First-principles data

rev-vdW-DF2 run on atomic N adsorbed on Ru(0001) precovered with 1.3 dmpd per nm², 1.59 nm² cell, dmpd: 2,4-dimethylpentadienyl finished: shortest bond from adsorbate N to surface Ru = 1.92 Å